Q: What does r²SCAN give for MoCoNi3 in Cm?
A: The states at the Fermi level is 0.83 per eV per atom.

Task: estimate the r²SCAN+U result for kieserite-type FeSO<sub>4</sub>·H<sub>2</sub>O.
Answer: mean Bader basin volume (Fe) 9.7 Å³, mean Bader basin volume (H) 1.7 Å³, mean Bader basin volume (S) 3.5 Å³ and mean Bader basin volume (O) 15.1 Å³

Q: What does r²SCAN+U give for CuHfF<sub>6</sub> in #139?
A: The electrons per atom (filled shells, Cu 3d) is 9.0, the band centre from the valence band top (filled shells, Cu 3d) is -2.77 eV, the electrons per atom (filled shells, Hf 5d) is 1.4, the band centre from the valence band top (filled shells, Hf 5d) is -3.74 eV, the electrons per atom (filled shells, F 2p) is 5.6 and the band centre from the valence band top (filled shells, F 2p) is -2.89 eV.

Task: estimate the r²SCAN result for NbW2MoB4 in Amm2.
Answer: electrons per atom (filled shells, B 2p) 2.5 and band centre from the Fermi level (filled shells, B 2p) -5.58 eV

Q: What does r²SCAN+SOC give for Ba<sub>5</sub>Mo<sub>2</sub>N<sub>7</sub> in #2?
A: The valence spin splitting is 0.00 meV, the valence spin splitting coefficient α is 0.00 eV Å, the conduction spin splitting is 0.00 meV and the conduction spin splitting coefficient α is 0.00 eV Å.

Task: estimate the r²SCAN+U result for SrMo(BO<sub>3</sub>)<sub>2</sub> in #148.
Answer: site moments (Mo) 1.18 μB

Q: What does r²SCAN give for Ti<sub>2</sub>Pd<sub>9</sub>Bi in #123?
A: The volume is 16 Å³/atom.

Task: estimate the r²SCAN result for Rb<sub>2</sub>AgHgF<sub>6</sub> in #225.
Answer: net magnetic moment 0.0 μB/atom

Task: estimate the r²SCAN result for Y<sub>2</sub>InSn in #11.
Answer: plasma frequency 3.26 eV, rms Fermi velocity 4.03 ×10⁵ m/s, resistivity times mean free path 19.7 ×10⁻¹⁶ Ω m², lowest plasma frequency 2.08 eV, highest plasma frequency 4.51 eV and resistivity times mean free path along best axis 10.3 ×10⁻¹⁶ Ω m²

Task: estimate the r²SCAN result for ScZr<sub>2</sub>Ni<sub>9</sub> in #166.
Answer: mean Bader charge (Sc) 1.63 e, mean Bader charge (Zr) 1.52 e and mean Bader charge (Ni) -0.52 e

Q: What does r²SCAN+rVV10 give for La<sub>5</sub>IrSe<sub>4</sub> in #139?
A: The bulk modulus is 73 GPa.

Task: estimate the r²SCAN result for TiNb<sub>2</sub>Rh in #99.
Answer: width of hyperbolic range 0.00 eV and mean interband ε2 from 800 to 2500 nm 67

Task: estimate the r²SCAN result for O6PaScSr2 in P21/c, monoclinic.
Answer: quadrupole coupling size (Sc) 3.03 MHz, highest NQR line (Sc) 0.639 MHz, field gradient Vzz (Pa) 9.07 ×10²¹ V/m² and field gradient's asymmetry (Pa) 0.48

Task: estimate the r²SCAN result for C14H12BBrF4O2 in P-1.
Answer: r2SCAN gap without the coupling 3.96 eV

Task: estimate the r²SCAN result for Gd<sub>3</sub>Mg<sub>2</sub>Sb<sub>3</sub>O<sub>14</sub> in #166.
Answer: mean Bader basin volume (Gd) 14.3 Å³, mean Bader basin volume (Mg) 5.1 Å³, mean Bader basin volume (Sb) 8.8 Å³ and mean Bader basin volume (O) 13.7 Å³

Task: estimate the r²SCAN result for Mg<sub>2</sub>ZnGa<sub>3</sub> in #8.
Answer: mean Bader basin volume (Mg) 7.1 Å³, mean Bader basin volume (Zn) 19.4 Å³ and mean Bader basin volume (Ga) 25.2 Å³

Q: What does r²SCAN+U give for Rb<sub>2</sub>TlMn<sub>2</sub>F<sub>7</sub> in #139?
A: The electrons per atom (filled shells, Mn 3d) is 5.2, the band centre from the valence band top (filled shells, Mn 3d) is -1.61 eV, the electrons per atom (filled shells, F 2p) is 5.7 and the band centre from the valence band top (filled shells, F 2p) is -3.88 eV.

Q: What does r²SCAN give for Na<sub>4</sub>Ce<sub>3</sub>MnS<sub>8</sub> in #166?
A: The site moments (Ce) is 0.72 μB and the site moments (Mn) is 4.48 μB.

Task: estimate the r²SCAN result for Zr<sub>3</sub>FeCo<sub>8</sub> in #160.
Answer: shear modulus 68.9 GPa, Young's modulus 182 GPa, Poisson ratio 0.32, density 8.29 g/cm³, hydrostatic bulk modulus 173 GPa and universal anisotropy index 0.87

Q: What does r²SCAN give for TaCrIr<sub>2</sub> in #123?
A: The electrons per atom (filled shells, Ta 5d) is 3.9, the band centre from the Fermi level (filled shells, Ta 5d) is -3.60 eV, the electrons per atom (filled shells, Cr 3d) is 4.9, the band centre from the Fermi level (filled shells, Cr 3d) is -2.20 eV, the electrons per atom (filled shells, Ir 5d) is 7.9 and the band centre from the Fermi level (filled shells, Ir 5d) is -3.50 eV.

Task: estimate the r²SCAN result for LiTa<sub>3</sub>B<sub>8</sub> in #191.
Answer: electrons per atom (filled shells, Ta 5d) 3.9, band centre from the Fermi level (filled shells, Ta 5d) -4.99 eV, electrons per atom (filled shells, B 2p) 2.5 and band centre from the Fermi level (filled shells, B 2p) -5.83 eV

Task: estimate the r²SCAN+U result for Hg<sub>2</sub>NiTeO<sub>6</sub> in #148.
Answer: largest spin moment within a sphere 1.73 μB

Q: What does r²SCAN give for Fe2Co in P-3m1?
A: The plasma frequency is 6.10 eV, the rms Fermi velocity is 6.16 ×10⁵ m/s, the resistivity times mean free path is 10.8 ×10⁻¹⁶ Ω m², the lowest plasma frequency is 6.09 eV, the highest plasma frequency is 6.12 eV and the resistivity times mean free path along best axis is 10.7 ×10⁻¹⁶ Ω m².

Task: estimate the r²SCAN result for Ni3Ga2Al in P-3m1.
Answer: resistivity times mean free path along worst axis 7.63 ×10⁻¹⁶ Ω m²

Task: estimate the r²SCAN+rVV10 result for Ca<sub>3</sub>Ac<sub>2</sub>UAs<sub>6</sub> in #12.
Answer: mean Bader basin volume (Ca) 14.8 Å³, mean Bader basin volume (Ac) 25.8 Å³, mean Bader basin volume (U) 20.7 Å³ and mean Bader basin volume (As) 36.8 Å³

Q: What does r²SCAN give for Bi<sub>2</sub>Cu<sub>2</sub>ZrO<sub>4</sub>Se<sub>2</sub> in #139?
A: The bulk modulus is 114 GPa.

Q: What does r²SCAN give for Nb<sub>4</sub>C<sub>2</sub>PS in #187?
A: The interband ε2 (3 eV) is 12 and the interband ε2 (5 eV) is 12.

Q: What does r²SCAN give for Hf<sub>6</sub>RhBi<sub>2</sub> in #189?
A: The shear modulus is 63.3 GPa, the Young's modulus is 162 GPa, the Poisson ratio is 0.28, the density is 13.5 g/cm³, the hydrostatic bulk modulus is 124 GPa and the universal anisotropy index is 0.20.

Task: estimate the r²SCAN+U+rVV10 shifted to the HSE06 gap result for CsPb<sub>2</sub>VBr<sub>8</sub> in #2.
Answer: refractive index at long wavelengths 2.05, electronic permittivity 4.19, refractive index at 589 nm 2.14, birefringence at long wavelengths 0.068, birefringence at 589 nm 0.111 and onset of direct absorption at 1 per μm 2.66 eV

Q: What does r²SCAN shifted to the HSE06 gap give for Na<sub>4</sub>AgF<sub>5</sub> in #71?
A: The onset of direct absorption at 1 per μm is 5.04 eV, the calculated onset above band gap is 1.37 eV, the onset of direct absorption at 10 per μm is 7.04 eV, the direct absorption at 589 nm is 0.00 per μm and the efficiency of an ideal solar cell 0.5 μm thick by direct absorption is 0.0 %.

Task: estimate the r²SCAN+U+rVV10 result for CsCrCl<sub>3</sub> (cesium trichlorochromate(II)) in #15.
Answer: formation energy -1.8 eV/atom

Q: What does r²SCAN give for ordered YGa<sub>0.5</sub>Al<sub>0.5</sub> in #11?
A: The bulk modulus is 68 GPa.